Simulation summary

With transition-state theory on r2SCAN+rVV10, we obtain for the reaction O-H* + Hf(NO3)4 → O-Hf(NO3)3* + HNO3 at a full inhibitor layer of bis(dimethylamino)dimethylsilane (bound by SiMe2(NMe2)2 + H* → SiC4H12N* + C2H7N; 2.1 per nm²), less one molecule per cell, on a-SiO<sub>2</sub> slab with 4.1 surface OH per nm² (cell footprint 1.45 nm², gas pressure set to 10 Pa) (remark: not checked against measurements; one patch of a glass that a learned potential made; the reference layer relaxed to a lower form; the slab has a lower form; with estimated vibrations) a k<sub>B</sub> T² d ln k/dT for the reaction from the adsorbed state at 250 °C of 0.25 eV, a log10(A / s⁻¹) for the reaction from the adsorbed state at 250 °C of 11.1, a log10 of the forward rate constant from the adsorbed state (s⁻¹) at 250 °C of 8.8, a base-10 logarithm of the reverse rate coefficient in s⁻¹ at 250 °C of 13.0, an E<sub>A</sub> (Arrhenius) for volatile product desorption at 250 °C of 0.58 eV and a log10(ν<sub>des</sub> / s⁻¹) of the gaseous product at 250 °C of 18.0.

Calculations on the reaction N-H* + hexyne → N-(hexyne·H)* (hexyne = 3-hexyne) on amorphous Si<sub>3</sub>N<sub>4</sub> with 4.3×10¹⁴ cm⁻² NH<sub>2</sub> and 4.3×10¹⁴ cm⁻² NH (cell footprint 1.16 nm², gas pressure set to 10 Pa) with transition-state theory on ωB97M-V//r2SCAN+rVV10 (remark: r2SCAN+rVV10 missed its lab check on sticking probabilities; its edge-sharing tetrahedra may be unusually reactive; one patch of a glass that a learned potential made; the slab has a lower form) yield a k<sub>B</sub> T² d ln k/dT for the reaction from the adsorbed state at 250 °C of 2.13 eV, a log10 of the forward rate constant from the adsorbed state (s⁻¹) at 250 °C of -9.5, a base-10 logarithm of the reverse rate coefficient in s⁻¹ at 250 °C of -13.3 and a log10 of the reaction probability at 250 °C of -19.5.

Calculations on the reaction [C2H3O2]* + Ru(cymene)(chd) → [C2H3O2]Ru(cymene)* + chd (Ru(cymene)(chd) = (1,3-cyclohexadiene)(p-cymene)ruthenium) at a full inhibitor layer of acetic acid (bound by AcOH → C2H3O2* + ½ H2; 7.6 per nm²) on clean (0001) surface of ruthenium (cell footprint 1.57 nm², gas pressure set to 10 Pa) with transition-state theory on rev-vdW-DF2//r2SCAN+rVV10 (remark: not checked against measurements; from a constrained structure, not a true saddle; the constraint may raise the top; with estimated vibrations) yield a k<sub>B</sub> T² d ln k/dT for the reaction from the adsorbed state at 250 °C of 3.06 eV, a log10 of the forward rate constant from the adsorbed state (s⁻¹) at 250 °C of -17.2 and a log10 of the reaction probability at 250 °C of -33.0.

With transition-state theory on r2SCAN+rVV10, we obtain for the reaction [S]* + MoCl5 → Cl* + [S]MoCl4* at a full inhibitor layer of benzenethiol (bound by PhSH → C6H5* + S* + ½ H2; 2.0 per nm²) on clean (110) surface of tungsten (cell footprint 1.48 nm², gas pressure set to 10 Pa) (remark: not checked against measurements; from a constrained structure, not a true saddle; with estimated vibrations) a k<sub>B</sub> T² d ln k/dT for the reaction from the adsorbed state at 400 °C of 0.74 eV, a log10(A / s⁻¹) for the reaction from the adsorbed state at 400 °C of 13.2, a log10 of the forward rate constant from the adsorbed state (s⁻¹) at 400 °C of 7.6, a base-10 logarithm of the reverse rate coefficient in s⁻¹ at 400 °C of 6.3 and a log10 of the forward rate per site in s⁻¹ at 400 °C, ignoring the reverse reaction of 4.1.

Calculations on the reaction [C6H4N3]* + MoCl5 → Cl* + [C6H4N3]MoCl4 at a full inhibitor layer of benzotriazole (bound by benzotriazole + OH* → C6H4N3* + H2O; 3.6 per nm²) on a-Al<sub>2</sub>O<sub>3</sub> slab with 7.2 surface OH per nm² (cell footprint 1.11 nm², gas pressure set to 10 Pa) with transition-state theory on r2SCAN+rVV10 (remark: not checked against measurements; from a constrained structure, not a true saddle; one patch of a glass that a learned potential made; the slab has a lower form; with estimated vibrations) yield a k<sub>B</sub> T² d ln k/dT for the reaction from the adsorbed state at 400 °C of 2.41 eV, a log10(A / s⁻¹) for the reaction from the adsorbed state at 400 °C of 10.3, a log10 of the forward rate constant from the adsorbed state (s⁻¹) at 400 °C of -7.7 and a log10 of the reaction probability at 400 °C of -20.0.

Calculations on the reaction HfCl4 → HfCl3* + Cl* at a full inhibitor layer of butylphosphonic acid (bound by BuPO3H2 → PC4H10O3* + ½ H2; 5.4 per nm²), less one molecule per cell, on clean (111) surface of copper (cell footprint 1.48 nm², gas pressure set to 10 Pa) with transition-state theory on r2SCAN+rVV10 (remark: not checked against measurements; from a constrained structure, not a true saddle; the inhibitors move aside, over an unknown barrier; the reference layer relaxed to a lower form; the top may be a constrained point on the way into the layer; with estimated vibrations) yield a k<sub>B</sub> T² d ln k/dT for the reaction from the adsorbed state at 250 °C of 0.67 eV, a log10(A / s⁻¹) for the reaction from the adsorbed state at 250 °C of 12.1, a log10 of the forward rate constant from the adsorbed state (s⁻¹) at 250 °C of 5.6, a base-10 logarithm of the reverse rate coefficient in s⁻¹ at 250 °C of -8.0 and a log10 of the reaction probability at 250 °C of -8.8.

Calculations on the reaction O-H* + SiMe3(NMe2) → O-SiMe3* + HNMe2 (SiMe3(NMe2) = (dimethylamino)trimethylsilane) on amorphous HfO2 with 6.7 OH per nm² (1.19 nm² cell, gas at 10 Pa) with transition-state theory on r2SCAN+rVV10 (remark: this method missed its lab check on sticking probabilities; one patch of a glass that a learned potential made) yield a k<sub>B</sub> T² d ln k/dT for the reaction from the adsorbed state at 250 °C of 0.78 eV, a log10(A / s⁻¹) for the reaction from the adsorbed state at 250 °C of 11.8, a log10 of the forward rate constant from the adsorbed state (s⁻¹) at 250 °C of 4.4, a base-10 logarithm of the reverse rate coefficient in s⁻¹ at 250 °C of 2.8 and a log10 of the reaction probability at 250 °C of -5.0.